First-principles data

* SiH4 adsorbed on amorphous SiO2 with 4.1 Si-CH3 per nm², coverage 0.69 per nm², intact: ωB97M-V//r2SCAN+rVV10 (remark: not checked against measurements; one small patch, and a learned potential made the glass) adsorbate binding energy E_b (more negative = stronger binding) -0.34 eV
* Hf(NMe2)4 adsorbed on bare monoclinic HfO2(-111), intact molecule, surface coverage 0.76 nm^-2: RPA+rSE@PBEsol//r2SCAN+rVV10 (remark: not checked against measurements) adsorbate binding energy E_b (more negative = stronger binding) -4.06 eV
* AlMe2Cl adsorbed on bare hexagonal La2O3(0001), intact molecule, surface coverage 0.83 nm^-2: HSE06-D3//r2SCAN+rVV10 (remark: not checked against measurements; counts from the monomer, though the vapour can be largely dimers) adsorbate binding energy E_b (more negative = stronger binding) -3.17 eV
* NH2 adsorbed on bare Pt(111), coverage 0.94 per nm², intact: RPA@PBEsol//r2SCAN+rVV10 adsorbate binding energy E_b (more negative = stronger binding) -2.47 eV
* cyclo-[C(CH₂CH₃)(SiH₃)CHCHCHCH] on Si-terminated NiSi₂(111): RPBE//rev-vdW-DF2 (remark: the same calculation in rev-vdW-DF2 missed its lab check) adsorption energy ΔE_ads (exothermic negative) 0.43 eV, formation energy referenced to gas-phase CH₄, SiH₄ and H₂ 8.75 eV
* HfCl₄ on unterminated 4H-SiC(112̄0), intact molecule, surface coverage 0.93 nm^-2: RPA+rSE@PBEsol//r2SCAN+rVV10 (remark: not checked against measurements) adsorbate binding energy E_b (more negative = stronger binding) -2.95 eV
* MoO₂Cl₂/Ge(100)-p(2×2), clean surface with buckled dimers, intact molecule, surface coverage 0.78 nm^-2: RPA+rSE@PBEsol//r2SCAN+rVV10 (remark: not checked against measurements) adsorbate binding energy E_b (more negative = stronger binding) -1.59 eV
* iPrOH adsorbed on Si(100)-(2×1), with one NH2 and one H on each dimer, and every NH2 on the same side of the row, coverage 0.85 per nm², intact: r2SCAN+rVV10 (remark: not checked against measurements) adsorbate binding energy E_b (more negative = stronger binding) -0.65 eV
* 1,3-dimethylimidazol-2-ylidene adsorbed on bare Cu2O(111), coverage 0.81 per nm², intact: ωB97M-V//r2SCAN+rVV10 (remark: at best metastable, as a reacted form is lower in r2SCAN+rVV10) adsorbate binding energy E_b (more negative = stronger binding) -2.61 eV
* SiCl₄/AlN(101̄0)-(NH₂,H) with one NH₂ on every top Al and one H on every top N, intact molecule, surface coverage 1.08 nm^-2: HSE06-D3//r2SCAN+rVV10 (remark: not checked against measurements) adsorbate binding energy E_b (more negative = stronger binding) -1.24 eV
* bromine adatom on silicon-precovered molybdenum (110) (14.3 × 10¹⁴ Si atoms/cm²), periodic surface cell of 1.12 square nanometres: RPBE//rev-vdW-DF2 (remark: the same calculation in rev-vdW-DF2 missed its lab check on clean surfaces) adsorption energy ΔE_ads (exothermic negative) -2.27 eV, coverage-induced change in adsorption energy from the clean surface (positive if weaker) 1.18 eV
* MoF₄ adspecies on the Si termination of Mo₃Si(110): RPBE//rev-vdW-DF2 (remark: the same calculation in rev-vdW-DF2 missed its lab check; a bond is so stretched that an adsorbate may be little more than its pieces) adsorption energy ΔE_ads (exothermic negative) -2.08 eV, formation energy with Mo(s), HF(g) and H₂(g) as reference states -2.11 eV
* HN(CH₃)₂* on Si-terminated C54-TiSi₂(111): RPBE//rev-vdW-DF2 (remark: the same calculation in rev-vdW-DF2 missed its lab check) adsorption energy ΔE_ads (exothermic negative) -0.35 eV, formation energy referenced to gas-phase CH₄, NH₃ and H₂ 1.84 eV
* AlMe2Cl on clean Ta(110), intact molecule, surface coverage 0.81 nm^-2: RPA@PBEsol//r2SCAN+rVV10 (remark: not checked against measurements; counts from the monomer, though the vapour can be largely dimers; at best metastable, as a reacted form is lower in r2SCAN+rVV10) adsorbate binding energy E_b (more negative = stronger binding) -1.75 eV
* Mo(NMe2)4 adsorbed on bare Co(0001), intact molecule, surface coverage 0.68 nm^-2: vdW-DF2 (remark: the same calculation in r2SCAN+rVV10 missed its lab check) adsorbate binding energy E_b (more negative = stronger binding) -1.20 eV
* TeEt2 adsorbed on hydroxylated α-Al2O3(0001), with 15.3 bridging OH per nm², intact molecule, surface coverage 0.73 nm^-2: rev-vdW-DF2//r2SCAN+rVV10 (remark: not checked against measurements) adsorbate binding energy E_b (more negative = stronger binding) -0.62 eV
* Ru(acac)3 adsorbed on β-Si3N4(0001) with 6.0 NH2 and 6.0 NH per nm², coverage 0.67 per nm², intact: r2SCAN+rVV10 (remark: not checked against measurements) adsorbate binding energy E_b (more negative = stronger binding) -1.00 eV
* N2H4 adsorbed on bare amorphous InGaZnO4, coverage 0.86 per nm², intact: rev-vdW-DF2//r2SCAN+rVV10 (remark: not checked against measurements; one small patch, and a learned potential made the glass) adsorbate binding energy E_b (more negative = stronger binding) -1.92 eV
* RuO4 adsorbed on Ru(10-11): rev-vdW-DF2 (remark: this method missed its lab check; some starts fell apart, so it may be short-lived) adsorption energy ΔE_ads (exothermic negative) -6.20 eV, formation energy with Ru(s), H₂O(g) and H₂(g) as reference states 0.21 eV
* ZnEt2 adsorbed on hydroxylated bixbyite In2O3(111), with 3.4 bridging OH per nm², intact molecule, surface coverage 0.56 nm^-2: r2SCAN+rVV10 (remark: not checked against measurements; at best metastable, as a reacted form is lower in r2SCAN+rVV10; a bond of the surface opens) adsorbate binding energy E_b (more negative = stronger binding) -1.21 eV
* O₂* on Rh(111) with C5H5 preadsorbed at 1.9 nm⁻², periodic surface cell of 1.57 square nanometres: rev-vdW-DF2 (remark: this method missed its lab check on clean surfaces) adsorption energy ΔE_ads (exothermic negative) -1.93 eV
* bis(N,N'-diisopropylacetamidinato)manganese adsorbed on bare Cu(111), coverage 0.67 per nm², intact: rev-vdW-DF2 (remark: the same calculation in r2SCAN+rVV10 missed its lab check; partly dissociated, with a bond stretched by over 18%) adsorbate binding energy E_b (more negative = stronger binding) -1.40 eV
* SiF₂I₂ on the Ni/Si-terminated (111) surface of NiSi: optB88-vdW//rev-vdW-DF2 (remark: the same calculation in rev-vdW-DF2 missed its lab check) adsorption energy ΔE_ads (exothermic negative) -0.66 eV, formation energy relative to HF(g), SiH₄(g), HI(g) and H₂(g) -4.56 eV
* C₂H₆ on clean Ir(111), intact molecule, surface coverage 0.98 nm^-2: rev-vdW-DF2 (remark: the same calculation in r2SCAN+rVV10 missed its lab check) adsorbate binding energy E_b (more negative = stronger binding) -0.26 eV
* acetic acid adsorbed on a free monolayer of WSe2, intact molecule, surface coverage 0.66 nm^-2: RPBE-D3//r2SCAN+rVV10 (remark: not checked against measurements) adsorbate binding energy E_b (more negative = stronger binding) -0.32 eV
* AlH(CH₃)₂ adsorbed on an aluminum-terminated RuAl(100) slab precovered with 16.7 oxygen atoms per nm², periodic surface cell of 1.07 square nanometres: RPBE//rev-vdW-DF2 (remark: the same calculation in rev-vdW-DF2 missed its lab check on clean surfaces; the surface itself rearranges; an adsorbed state may be short-lived; it may split as it lands; the layer has a lower arrangement that the search missed) adsorption energy ΔE_ads (exothermic negative) -1.19 eV, coverage-induced change in adsorption energy from the clean surface (positive if weaker) 0.09 eV
* HF adsorbed on the Mo/N-terminated (001) surface of β-Mo₂N: rev-vdW-DF2 (remark: this method missed its lab check) adsorption energy ΔE_ads (exothermic negative) -0.49 eV
* HCOOH on 2×1-reconstructed Si₀.₅Ge₀.₅(100) with both atoms of each dimer capped by one Cl, intact molecule, surface coverage 0.82 nm^-2: RPBE-D3//r2SCAN+rVV10 (remark: not checked against measurements; one random arrangement of the alloy) adsorbate binding energy E_b (more negative = stronger binding) -0.25 eV
* Cu(acac)2 adsorbed on Al-terminated θ-CuAl2(001) precovered with 3.8 CH3 per nm², 1.83 nm² cell, acac: acetylacetonate: r2SCAN+rVV10//rev-vdW-DF2 (remark: the same calculation in rev-vdW-DF2 missed its lab check on clean surfaces; the surface itself rearranges; it may split as it lands; the search may have missed a lower arrangement of the layer) adsorption energy ΔE_ads (exothermic negative) -4.88 eV
* CH₃Cl adsorbed on the Si-terminated (101̄1) surface of hexagonal MoSi₂: RPBE//rev-vdW-DF2 (remark: the same calculation in rev-vdW-DF2 missed its lab check) adsorption energy ΔE_ads (exothermic negative) 0.10 eV, formation energy referenced to gas-phase CH₄, HCl and H₂ 1.04 eV